Computed values

Task: estimate the OFR2 result for an Al(Cd) center in CdCu2O4 (space group No. 88) (sublattice concentration 1/4) (remark: doubtful: it includes the strain energy of another functional's geometry).
Answer: substitution energy E_sub -3.05 eV

Q: What does PBEsol give for a Ge(Al) center (7-fold site) in Al7Ag2Mg3 (space group No. 166) (sublattice concentration 1/28)?
A: The substitution energy E_sub is 0.05 eV.

Task: estimate the optPBE-vdW result for a Bi(Se) center (4-fold site) in Y2CaSe4 (space group No. 74) (sublattice concentration 1/32) (remark: doubtful: it includes the strain energy of another functional's geometry).
Answer: substitution energy E_sub 3.36 eV

Q: What does PBEsol give for a B(Si) center in wurtzite-stannite ZnAg2SiS4 (sublattice concentration 1/4)?
A: The substitution energy E_sub is 1.45 eV.

Q: What does rev-vdW-DF2 give for a Sb(Te) center in 2H-WTe2 (space group No. 194) (sublattice concentration 1/16)?
A: The substitution energy E_sub is 1.17 eV.

Q: What does rVV10 give for a Sb(Te) center (next to 1 V and 2 Zr) in VZr3Te8 (space group No. 166) (sublattice concentration 1/16)?
A: The substitution energy E_sub is 1.15 eV.

Q: What does PBEsol give for a Bi(As) center in luzonite Cu3AsS4 (sublattice concentration 1/4)?
A: The substitution energy E_sub is 0.24 eV.

Task: estimate the PBEsol result for Ir substituting for W in WAl5 (space group P6322) (1 in 8) (remark: doubtful).
Answer: substitution energy E_sub -0.70 eV

Task: estimate the r2SCAN result for a Rb(Cs) center in FeNaCs2Br6 (space group No. 139) (sublattice concentration 1/6) (remark: not the ground state).
Answer: substitution energy E_sub 0.26 eV

Task: estimate the vdW-DF-cx result for a Zr(Ca) center in AuPtCa2 (space group No. 225) (sublattice concentration 1/16) (remark: doubtful: it includes the strain energy of another functional's geometry).
Answer: substitution energy E_sub 0.23 eV

Task: estimate the r2SCAN result for P substituting for Ge (site 6 of 7) in Sn8Ge7Si (space group P1) (1 in 14).
Answer: substitution energy E_sub 0.47 eV

Q: What does WC give for a Si(P) center (site 5 of 5) in Al6P5Sb (space group No. 156) (sublattice concentration 1/15) (remark: doubtful: it includes the strain energy of another functional's geometry)?
A: The substitution energy E_sub is 1.74 eV.

Task: estimate the MACE-MPA-0 (machine-learned potential) result for vanadium at a substitutional site (site 1 of 4) in Mn (space group No. 217) (sublattice concentration 1/29).
Answer: substitution energy E_sub -0.25 eV

Q: What does PBEsol give for a F(O) center (next to 2 Ge and 1 Pd) in a sheet of Pd2GeO6 (sublattice concentration 1/30)?
A: The substitution energy E_sub is -0.61 eV.

Task: estimate the rev-vdW-DF2 result for an Al(Si) center in PdHf2Si2 (space group No. 71) (sublattice concentration 1/16) (remark: doubtful: it includes the strain energy of another functional's geometry).
Answer: substitution energy E_sub 0.86 eV

Task: estimate the MACE-MPA-0 (machine-learned potential) result for an Au(Pd) center in SnAgPd2 (space group No. 123) (sublattice concentration 1/16).
Answer: substitution energy E_sub 0.63 eV

Task: estimate the PET-OMAD-S (machine-learned potential) result for a Tc(Re) center in ReCaBa2O6 (space group No. 87) (sublattice concentration 1/4).
Answer: substitution energy E_sub 0.83 eV

Task: estimate the HSE06 result for a Ta(W) center in MoWS2Se2 (space group No. 31) (sublattice concentration 1/4) (remark: doubtful: it includes the strain energy of another functional's geometry).
Answer: substitution energy E_sub -0.68 eV

Task: estimate the PET-OMAD-S+D3(BJ) (machine-learned potential) result for a Sn(Al) center in AlFe2Ta (space group No. 123) (sublattice concentration 1/8).
Answer: substitution energy E_sub 1.17 eV

Task: estimate the HSE06 result for a Ge(Sn) center in SnGa2Ti5 (space group No. 69) (sublattice concentration 1/4).
Answer: substitution energy E_sub -0.77 eV

Task: estimate the optB88-vdW result for In substituting for Al in Y3AlN (space group Pm-3m) (1 in 8) (remark: doubtful: it includes the strain energy of another functional's geometry).
Answer: substitution energy E_sub -0.32 eV

Task: estimate the PBEsol result for a Ga(B) center (4-fold site) in KB3H8 (space group No. 63) (sublattice concentration 1/12).
Answer: substitution energy E_sub 1.10 eV

Q: What does PBEsol give for an Ir(Rh) center in Ga2RhLi (space group No. 225) (sublattice concentration 1/8)?
A: The substitution energy E_sub is 0.30 eV.

Q: What does HSE06 give for an Au(Pt) center in Sn4PdPt (space group No. 123) (sublattice concentration 1/4)?
A: The substitution energy E_sub is 1.44 eV.

Task: estimate the HSE06 result for Ge substituting for Fe in Cs4Fe2O5 (space group C2/c) (1 in 8) (remark: not the ground state; doubtful: it includes the strain energy of another functional's geometry).
Answer: substitution energy E_sub -0.23 eV

Q: What does r²SCAN+SOC give for a Sb(As) center in Pb3Zr5As (space group No. 193) (sublattice concentration 1/4) (remark: doubtful: it includes the strain energy of another functional's geometry)?
A: The substitution energy E_sub is 1.58 eV.

Q: What does r²SCAN+SOC give for Ti substituting for Sc (site 1 of 3) in Sc3ZrGe2C2 (space group P3m1) (1 in 12) (remark: doubtful: it includes the strain energy of another functional's geometry)?
A: The substitution energy E_sub is -0.31 eV.

Task: estimate the PBEsol result for a Sn(Ga) center (site 2 of 4) in Al4Ga4As5Sb3 (space group No. 156) (sublattice concentration 1/12).
Answer: substitution energy E_sub 0.90 eV

Task: estimate the PET-OMat-S (machine-learned potential) result for a Ga(B) center in PtNbB (space group No. 63) (sublattice concentration 1/10).
Answer: substitution energy E_sub 2.07 eV

Q: What does HSE06 give for a Ca(Sn) center in alpha-SnS (sublattice concentration 1/16)?
A: The substitution energy E_sub is -3.13 eV.

Task: estimate the PBEsol result for Ag substituting for Zn in Mg2CdZnO4 (space group P-4m2) (1 in 8).
Answer: substitution energy E_sub 3.87 eV

Task: estimate the HSE06 result for a Lu(La) center (next to 10 Mg and 3 Pd) in PdPtLa2Mg4 (space group No. 38) (sublattice concentration 1/6).
Answer: substitution energy E_sub 0.27 eV